DFT results

* triclinic Cs₄Ga₂Se₅ (P-1): DFT-HSE06 calculated minimum vertical gap between the valence and conduction bands 3.25 eV, calculated energy gap including spin-orbit interaction 3.22 eV
* Zn2MnPd2O8 (C2/m): r²SCAN+U net magnetization 0.00 μ_B/atom
* monoclinic Cu₂CdSnTeS₃ (Cm): DFT-r2SCAN calculated density 5.21 g/cm^3, energy relative to the most stable decomposition products 39 meV/atom, cohesive energy 3.33 eV per atom
* NaLiCdO2 (P3m1): DFT-r2SCAN bulk modulus K 77 GPa
* orthorhombic Sc₂SiS(010) surface (Cmcm): the study of adsorption in HSE06+D4 (starting from r²SCAN's structures) E_ads(H) from HSE06+D4 0.39 eV
* hexagonal MoRu₃ (P6₃/mmc), isolated Ag solute atom: DFT-r2SCAN E_sol(Ag) 1.24 eV, solution enthalpy ΔH_sol of Ag at the solid solubility limit 1.24 eV, volume change per Ag solute atom 2.7 Å³
* monoclinic Fe₂P₅O₁₆ (P2/c): DFT-r2SCAN G-modulus 34 GPa, modulus of elasticity 81 GPa
* rhombohedral Mg₈Sc₁₅AlO₃₂ (R-3m): PBE0 ion-clamped dielectric constant 3.45, lowest zone-centre optical mode frequency 133 1/cm, highest Γ-point phonon frequency including LO–TO splitting 722 1/cm
* orthorhombic Y₄MgS₂ (Cmcm): DFT-r2SCAN (remark: the magnetic order is undecided) largest atomic magnetic moment 0.05 Bohr magnetons, magnetisation μ0M 0.03 T, magnitude of the spin polarization at the Fermi level 0.00 %
* Be15Ge16BiP32 (P-4): DFT-HSE06 calculated E_gap 0.00 eV
* Ni4Ga3Ge (R3): DFT-r2SCAN net magnetization 0.00 μ_B/atom
* orthorhombic ZrTaN₃ (Ibca): DFT-r2SCAN calculated minimum vertical gap between the valence and conduction bands 1.44 eV
* cubic Y₁₆Rh₁₅In(111) surface (Fm-3m): DFT-r2SCAN surface energy σ 1.38 J/m^2
* β-V₂N (P-31m): DFT-PBEsol net magnetization 0.00 μ_B/atom
* cubic HfNb₃C₄ (Pm-3m), isolated As solute atom: DFT-r2SCAN ΔH_sol(As on C site) 2.22 eV, enthalpy of solution of As substituting for C at the solubility limit 2.66 eV, volume change per As atom substituting for C 14.3 Å³
* tetragonal BeCdGe₂P₄ (I-42m): DFT-r2SCAN calculated E_gap 0.49 eV